Crystal	Symmetry	Method	Remark	Result
Li₂S₆UV₂	C2/m, No. 12	r²SCAN	-	energy above hull 0.0 meV/atom; cohesive energy 4.75 eV/atom; density 4.35 g/cm³; formation energy with spin-orbit coupling -1.513 eV/atom
Sr3Pt3Sn	Cmcm	r²SCAN	-	volume 25.9 Å³ per atom
Ga₄NiRu₃	Pmmm, No. 47	r²SCAN	-	electrons per atom (filled shells, Ni 3d) 8.9; band centre from the Fermi level (filled shells, Ni 3d) -1.75 eV; electrons per atom (filled shells, Ru 4d) 7.5; band centre from the Fermi level (filled shells, Ru 4d) -2.17 eV; electrons per atom (filled shells, Ga 4s) 1.0; band centre from the Fermi level (filled shells, Ga 4s) -7.56 eV
CoMoO₃(SeO₃)·H₂O	P-1, No. 2	r2SCAN+U	-	nearest neighbours (H–O) 0.98 Å; nearest neighbours (Se–O) 1.67 Å; nearest neighbours (Mo–O) 1.72 Å; nearest neighbours (Co–O) 1.98 Å
As₂ScZr	R-3m, No. 166	r²SCAN	-	elastic constant (C11) 192 GPa; elastic constant (C12) 54.4 GPa; elastic constant (C13) 77.4 GPa; elastic constant (C33) 170 GPa; elastic constant (C44) 87.1 GPa; elastic constant (C14) 28.9 GPa
Mg3Ru2Ga3	P-62m	r²SCAN	-	electrons outside the atoms per formula unit 0.39
FeMnZn₆	P4/mmm, No. 123	r²SCAN	-	reflectance (450 nm) 49 %; reflectance (550 nm) 50 %; reflectance (633 nm) 52 %; reflectance (650 nm) 52 %
Zr2TiIr2	Immm	r²SCAN	-	mean Bader charge (Zr) 1.60 e; mean Bader charge (Ti) 1.16 e; mean Bader charge (Ir) -2.18 e
CuPt₁₄Ta	P4/mmm, No. 123	r²SCAN	-	absorption of a small sphere in water (400 to 700 nm) 11 μm²/μm³; absorption of a small sphere in water (700 to 1350 nm) 3.0 μm²/μm³
CaScCu2Ge2	P-3m1	r²SCAN	-	elastic constant (C11) 191 GPa; elastic constant (C12) 44.0 GPa; elastic constant (C13) 45.4 GPa; elastic constant (C33) 96.1 GPa; elastic constant (C44) 39.9 GPa; elastic constant (C14) 7.5 GPa
SmCuPCl	R-3m	r2SCAN+rVV10	4f levels left out	calculated least direct gap 1.25 eV
C₄H₇N₅O	P-1, No. 2	r2SCAN + spin-orbit coupling	-	valence spin splitting 0.00 meV; valence spin splitting coefficient α 0.00 eV Å; conduction spin splitting 0.00 meV; conduction spin splitting coefficient α 0.00 eV Å
Ag₂AsCsO₄	I-42m, No. 121	r²SCAN	-	electrons per atom (filled shells, Cs 5p) 5.9; band centre from the valence band top (filled shells, Cs 5p) -6.99 eV; electrons per atom (filled shells, Ag 4d) 9.9; band centre from the valence band top (filled shells, Ag 4d) -1.94 eV; electrons per atom (filled shells, As 4s) 0.5; band centre from the valence band top (filled shells, As 4s) -8.99 eV
Ir₂Ni₈Rh	C2/m, No. 12	r²SCAN	-	nearest neighbours (Ni–Ni) 2.47 Å; nearest neighbours (Ni–Ir) 2.50 Å; nearest neighbours (Ni–Rh) 2.53 Å
Al₂NiS₄	Imma, No. 74	r²SCAN	-	mean Bader basin volume (Ni) 13.2 Å³; mean Bader basin volume (Al) 4.5 Å³; mean Bader basin volume (S) 25.0 Å³
HAsTeO5	P21/c	r2SCAN+rVV10	-	calculated least direct gap with spin-orbit coupling 3.83 eV